Formula & Symmetry & Case & Method & Remark & Result \\
\hline
Q³ α-cristobalite SiO$_{2}$(101) surface (4.9 SiOH nm⁻²) & - & band of the Si-O stretch of OH bonded to Si (mixed with the motion of the slab's own bonds; 3 modes per cell) at the reacting site after the step O-HfCl3* + O → O-HfOCl2* + Cl (earlier: HfCl4 binds at O-H and loses Cl as HCl), 1.6 nm² surface cell & rev-vdW-DF2 & such values missed their lab check in r2SCAN+rVV10; the product may have lower forms & intensity-weighted average harmonic wavenumber 958 cm-1 \\
hydroxylated m-HfO$_{2}$(-111) with 2.3 terminal and 2.3 bridging OH groups per nm² & - & gain peak (mostly the O-H stretch of OH bonded to two Hf) in the infrared difference spectrum (after less before, reacting groups only, field normal to the surface, 20 cm-1 line width) of the step O-H* + O-MoO2Cl* → (O)2MoO2* + HCl (earlier: MoO2Cl2 binds at O-H and loses Cl as HCl), 1.3 nm² surface cell & r²SCAN+rVV10 & such values missed their lab check in r2SCAN+rVV10; other bonds also changed, which the equation doesn't show; the product may have lower forms & harmonic vibrational frequency 3836 cm-1 \\
Si(111), with one OH on each top Si atom & - & band of the bend of OH bonded to Si (5 modes per cell) at the reacting site before the step O-H* + SiMe3(NMe2) → O-SiMe3* + HNMe2, 1.2 nm² cell & rev-vdW-DF2 & an idealized termination & intensity-weighted average harmonic wavenumber 914 cm-1 \\
wurtzite GaN & P63mc & Cd on Ga's site next to interstitial F, charge -1, C1 but nearly Cs symmetry, local vibrational mode: the highest of 8, mostly of atoms other than the defect's F & r²SCAN & - & harmonic frequency 842 cm-1; harmonic vibrational frequency with one ¹⁴N atom 2.34 Å from the defect's F replaced by ¹⁵N 819 cm-1 \\
β-Si$_{3}$N$_{4}$(0001) with 6.0 NH$_{2}$/nm² and 6.0 NH/nm² & - & band of the symmetric N-H stretch of NH2 bonded to Si (one mode per cell) at the reacting site after the step Ru(chd)(CO)3 → Ru(chd)(CO)2* + CO (chd = 1,3-cyclohexadiene), 1.5 nm² surface cell & r²SCAN+rVV10 & such values missed their lab check in r2SCAN+rVV10; the product may have lower forms & harmonic vibrational frequency 3480 cm-1; anharmonic wavenumber estimated from a Morse potential 3321 cm-1; harmonic wavenumber ν̃ of the deuterated analogue (D instead of H) 2517 cm-1 \\
amorphous InGaZnO$_{4}$ surface model (OH coverage = 6.9 nm⁻²) & - & band of the Ga-O stretch of OH bonded to Ga (the higher in wavenumber of 2 such; one mode per cell) at the reacting site before the step O-H* + SiMe3(NMe2) → O-SiMe3* + HNMe2, 1.2 nm² surface cell & rev-vdW-DF2 & such values missed their lab check in r2SCAN+rVV10; one small patch, and a learned potential made the glass & harmonic vibrational frequency 641 cm-1 \\
4H-SiC & - & vacancy–Mg defect pair (v$_{C}$–Mg$_{Si}$), 4H polytype, charge 0, Cs symmetry, local vibrational mode: the highest of 3, mostly of atoms other than the defect's Mg, in a phonon gap & HSE06 at r²SCAN's lattice & its lab check passed, but had no case like this & harmonic frequency 701 cm-1 \\
Ge(100)-(2×1):H,SH (one of each per dimer, SH at the same end of every dimer in a row) & - & band of the S-H stretch of SH bonded to Ge (one mode per cell) at the reacting site before the step S-H* + HfCl4 → S-HfCl3* + HCl, 1.3 nm² surface cell & r²SCAN+rVV10 & - & harmonic vibrational frequency 2647 cm-1; anharmonic wavenumber estimated from a Morse potential 2539 cm-1; harmonic wavenumber ν̃ of the deuterated analogue (D instead of H) 1901 cm-1 \\
bare Mo(110) surface & - & band of the C-C stretch of CH3 bonded to C (one mode per cell) at the reacting site before the step Et* → CH2=CH2* + H* (earlier: Et is adsorbed alone), 1.1 nm² surface cell & rev-vdW-DF2 & such values missed their lab check in r2SCAN+rVV10 & harmonic vibrational frequency 949 cm-1 \\
bare Ru(0001) surface & - & band of the in-plane vibration of H bonded to three Ru (the lower in wavenumber of 2 such; 3 modes per cell) at the reacting site before the step SiH2* → SiH* + H* (earlier: SiH4 dissociates at its bond to H, then the fragment gives H to the face), 1.0 nm² surface cell & r²SCAN+rVV10 & such values missed their lab check in r2SCAN+rVV10; one H had left the Si atom beforehand, which the equation doesn't show & intensity-weighted average harmonic wavenumber 694 cm-1; harmonic wavenumber ν̃ of the deuterated analogue (D instead of H) 491 cm-1 \\